DFT results

Calculations on a complex of a Ti-on-Si substitution and a Si-on-C antisite in 4H-SiC (P6_3mc, no. 186) (4H polytype, charge +3, spin 1/2, on the quasi-cubic site of C and the quasi-cubic site of Si, about Cs symmetry, nucleus: C with 4 Si at 1.88 to 1.91 Å, 3.21 Å from the atom with the most spin, mean of 2 alike) with hybrid DFT (HSE06) (remark: the ground state is unsure) yield an isotropic ¹³C hyperfine coupling constant of 33.5 MHz, a b(¹³C) (where A∥ = a + 2b) of 5.38 MHz, an integrated spin magnetization in the atom's Voronoi volume of 0.055 electrons, a PAW-sphere s spin population of the atom of 0.005 electrons and a PAW-sphere p spin population of the atom of 0.028 electrons.
With PBEsol on HSE06 geometries, we obtain for a complex of N on a lattice site and Be on a lattice site in cubic diamond (C) (charge 0, spin 1/2, about Cs symmetry, nucleus: C with 3 C at 1.49 to 1.51 Å and 1 Be at 1.77 Å, with the most spin) an isotropic ¹³C hyperfine coupling constant of 52.9 MHz, a b(¹³C) (where A∥ = a + 2b) of 32.3 MHz and an integrated spin magnetization in the atom's Voronoi volume of 0.265 electrons.